formula; symmetry; case; theory; remark; result; experiment
face-centered cubic tungsten; -; -; DFT-PBEsol; doubtful: the cell is unstable against strain in DFT; "c11 88.47 GPa; c12 409.0 GPa; c44 -133.1 GPa"; -
cubic CuZn; Pm3̄m; on the lattice of AuZn; DFT-PBEsol; -; "c44 40.15 GPa; Poisson's ratio (Hill) 0.326"; unstrained CuZn (Pm-3m): C44 82.4 GPa (single crystal), Poisson's ratio 0.356 (298 K, adiabatic, Hill average of single-crystal elastic constants, ultrasonic)